Simulation summary

the gas-phase reaction Rh(Me-amd)3 → Rh(Me-amd)2 + Me-amd, Me-amd: N,N'-dimethylacetamidinato; PBE0-D3(BJ) (remark: not checked against measurements); bond dissociation enthalpy at 298 K: 232.5 kJ/mol; ΔS of reaction at T = 298 K and p = 1 bar: 211 J/(mol K)
amorphous InGaZnO4, Ga atom (neighbours O at 1.80, 1.88 and 1.90 Å; H at 1.58 Å; nearest metal Zn at 3.23 Å; 1.58 Å from the defect) at an O vacancy holding one H (charge -1; as H on metal; the missing O was bonded to 2 Ga and 1 Zn; nearest metals Zn at 1.6 Å, Ga at 1.8 Å, Ga at 1.9 Å, Zn at 3.2 Å and In at 3.3 Å); HSE06 on r²SCAN geometries (remark: such values missed their lab check; a learned potential made the glass; it may ionize in a larger cell; metals trap two of the electrons, and in HSE06 such forms are almost never as stable as charge +1); ⁷¹Ga NMR quadrupolar coupling parameter C_Q: 21.0 MHz; electric field gradient asymmetry parameter: 0.83
gas-phase reaction Bi(SiH3)3 → Bi(SiH3)2 + SiH3; PBE0-D3(BJ) (remark: not checked against measurements); bond dissociation enthalpy at 298 K: 221.6 kJ/mol; ΔS of reaction at T = 298 K and p = 1 bar: 160 J/(mol K)
amorphous In-Ga oxide (In:Ga = 2:1), Ga atom (neighbours O at 1.82, 1.84, 1.84 and 1.88 Å; nearest metal In at 3.05 Å; 4.82 Å from the defect) at an O vacancy (charge +1; the missing O was bonded to 2 In and 2 Ga; nearest metals Ga at 1.8 Å, Ga at 1.9 Å, In at 2.6 Å, In at 2.9 Å and Ga at 3.4 Å); DFT (r2SCAN) (remark: not checked against measurements; a learned potential made the glass; this method's Ga and In couplings were 30 to 70% too small in two measured radicals; the isotropic part lacks core polarization; this form is never the stable one in HSE06); ⁶⁹Ga isotropic hyperfine coupling constant: 86.6 MHz; smallest-magnitude principal value of the ⁶⁹Ga hyperfine tensor: 82.8 MHz; intermediate-magnitude principal value of the ⁶⁹Ga hyperfine tensor: 83.2 MHz; ⁶⁹Ga hyperfine principal value (largest in magnitude): 93.7 MHz
reaction [Co(H2O)6]²⁺ + C6H5O7³⁻ ⇌ [Co(C6H5O7)(H2O)3]⁻ + 3 H2O in aqueous solution, ligand, in any protonation state: citrate; ωB97M-V/SMD//B3LYP-D4 with no outer waters (remark: this method missed its lab check; the method's mean absolute error on like measurements is 8.1 log units); log10 of the stability constant at 25 °C: 20.8; standard Gibbs free energy of reaction at 25 °C: -118.6 kJ/mol
the reaction MoO2(NH)Cl2* + H* → MoO2(NH)Cl* + HCl* on Mo/N-terminated β-Mo2N(001); harmonic transition-state theory on RPBE//rev-vdW-DF2 (remark: the program warned about an electronic state; only an estimate, as no saddle converged); log10 of the site-normalized backward rate constant in s⁻¹ at unit coverages, 300 °C: 4.4
H interstitial in an Pt(111)/amorphous ZrO2/Pt(111) stack, 2.2 angstrom from the electrode's outer atomic plane at interface no. 1, 9.9×10¹³ per square centimetre; hybrid DFT (HSE06) (remark: one site in one model; run without spin); number of electrons transferred from the defect to the electrode (Bader): 0.42; Bader partial charge of H: 0.59 e
an interstitial O2 molecule in amorphous In-Zn oxide (In:Zn = 5:1), at a site beside a void where it rests at charge 0 as a triplet O2 molecule, with O bonded to no metal, and O bonded to no metal; HSE06 (relaxed in HSE06) (remark: a learned potential made the glass; not checked against measurements, and a related check on crystals missed; one site in one model; includes a lasting rearrangement of the glass); (0/1-) charge transition level below the CBM: 0.47 eV; (1-/2-) charge transition level below the CBM: 0.45 eV
decomposition of adsorbed SiI2OCH(CH2N(CH3)2)(CH3) to adsorbed dmap and adsorbed SiI2 on the Ni/Si-terminated (111) surface of NiSi, dmap: 1-dimethylamino-2-propoxide; rev-vdW-DF2 (remark: this method missed its lab check); ETS − EIS, with the adsorbed reactant as initial state: 0.57 eV
gallium monophosphide, interstitial H atom (H(i)), charge 0, spin 1/2, about C3v symmetry, nucleus: P with 4 Ga at 2.36 Å, 5.96 Å from the atom with the most spin, mean of 3 alike; hybrid DFT (HSE06) (remark: this charge is never the stable one; the isotropic part lacks core polarization); eigenvalue of A(³¹P) closest to zero: 24.2 MHz; intermediate-magnitude principal value of the ³¹P hyperfine tensor: 24.7 MHz; largest-magnitude principal value of the ³¹P hyperfine tensor: 35.3 MHz
elemental silicon, Al–O defect pair (Al(Si)–O(i)), charge 0, spin 1/2, about Cs symmetry, nucleus: Si with 3 Si at 2.31 to 2.34 Å and 1 Al at 2.55 Å, with the most spin; r²SCAN on HSE06 geometries (remark: this charge is never the stable one; probably depends on the cell's size; sensitive to the k-mesh); atomic spin population (Voronoi partitioning): 0.206 electrons
reaction CoOBr(g) → CoO(g) + Br(g); B2GP-PLYP-D3(BJ)//ωB97X-D3(BJ) (remark: not checked against measurements; spin-contaminated); BDE at 0 K: 4.16 eV
a single Ru adatom on one layer of pseudomorphic Cu on Ru(0001); r²SCAN+rVV10 (remark: this method missed its lab check on metal adatoms; the adatom is metastable, as it's lower once it enters or rearranges the surface; it's partly embedded in the top layer; the added element's arrangement is assumed); E_ads (vs. isolated atom, negative = bound): -4.146 eV
gaseous CoCl⁻, quartet, anion of: cobalt monochloride; r²SCAN-D4//ωB97X-D3(BJ) (remark: the doublet is spin-contaminated, so the true gap may differ much); ΔEel(quartet → doublet): 0.42 eV
anatase TiO2 (I41/amd), Cu on Ti's site, charge +1, spin 2, about Cs symmetry, nucleus: Ti with 6 O at 1.84 to 2.28 Å, 3.32 Å from the atom with the most spin; DD-PBE0 on HSE06 geometries (remark: not checked against measurements; a lower, rearranged state exists); ⁴⁷Ti quadrupolar coupling constant: 38.6 MHz
Mo atom dissolved interstitially in amorphous Si4O5N2, in the +3 charge state, mean over the most stable site of each cell; DFT (r2SCAN) (remark: a learned potential made the glass); net Bader charge of Mo: 1.73 e; total magnetic moment: 3 Bohr magnetons
the reaction CCN* → C2* + N* on Rh(111); optB88-vdW//rev-vdW-DF2 (remark: not checked against measurements); ΔEr (each adsorbed species calculated separately): 0.37 eV
CH3CCH3 on Si-terminated C54-TiSi2(111); optB88-vdW//rev-vdW-DF2 (remark: the same calculation in rev-vdW-DF2 missed its lab check); formation energy w.r.t. CH4(g) + H2(g): 2.26 eV
coherent rutile TiO2/HfO2 multilayer with periodic (001) stacking, repeated bilayer of 5 and 1 cation planes, free of stress, C2/m structure, ideal rutile basis ordered so that a ≤ b, constant-strain monodomain values at 0 K; DFT (PBEsol) (remark: the same calculation in r2SCAN+rVV10 missed its lab check; the rutile cell can't hold a distortion that may lower it; a very soft mode makes the permittivity uncertain normal to the layers; undoped rutile TiO2 comes out much too soft); average static dielectric constant: 451; zero-frequency relative permittivity along the layer normal: 910; total (electronic + ionic) dielectric constant along a: 220; zero-frequency dielectric constant for E ∥ b: 220; static permittivity εc: 910
zinc-blende ZnS (F-43m, No. 216), Na–H defect pair (Na(Zn)–H(i)), charge 0, C3v symmetry, local vibrational mode: the highest of 8, mainly a stretch of S-H; DFT (r2SCAN); change in harmonic wavenumber upon deuteration at the defect's H site: -740.4 1/cm; harmonic isotopic frequency ratio ω_H/ωD (D substituted for the H atom of the defect): 1.393; isotopic shift of the harmonic frequency on replacing ³²S with ³⁴S at one site 1.35 Å from the H atom of the defect: -2.3 1/cm
isolated neutral Ne–Re atom pair, spin treatment: unrestricted, state: lowest found; scalar-relativistic r²SCAN; number of spin-up minus spin-down electrons with the atoms 0.25 Å apart: 1; number of spin-up minus spin-down electrons with the atoms 0.3 Å apart: 3; number of spin-up minus spin-down electrons with the atoms 0.35 Å apart: 3; number of spin-up minus spin-down electrons with the atoms 0.4 Å apart: 3; number of spin-up minus spin-down electrons with the atoms 0.45 Å apart: 3; number of spin-up minus spin-down electrons with the atoms 0.5 Å apart: 3
cleavage of the In–N bond by H3PO4 in water for the In(OH)2(H2O)-NHIn(OH)2(H2O) cluster model of InN, pathway with the entering group first bound to the metal, at 1 M etchant with 3 more explicit waters; PBE0-D3(BJ)/SMD//B3LYP-D4 (remark: this method missed its lab check; includes the metal's uptake of water; the metal may hold too few waters; forms with a further bridge, which can be much lower, were left out); G(product complex) − G(separated reactants) at 25 °C: -78.7 kJ/mol
lutetium and tantalum co-doped Hf0.5Zr0.5O2, monoclinic P21/c polymorph, 3.12% and 3.12% of cation sites respectively, zero pressure, one Hf15Zr15LuTaO64 SQS; r²SCAN+rVV10; density: 8.131 g/cm3; effective polar-mode frequency: 346 1/cm
IrAl (Pm-3m, No. 221), shear displacement of 1/2[1-11] across the (110) slip plane; RPBE on r²SCAN geometries (remark: not checked against measurements; the energy rises all the way to the end); γus (normal relaxation only): 1231 mJ/m²